Calculated properties

* O vacancy decorated with 2 F atoms near the amorphous HfO2/amorphous SiO2 interface, 2.0 Å into the a-HfO2 from interface 1: HISS (remark: one site in one model; a nearby site is lower; a lower state of another sort isn't counted; not checked against measurements) total detachment energy of 2 F to free atoms at unchanged charge state +1 8.97 eV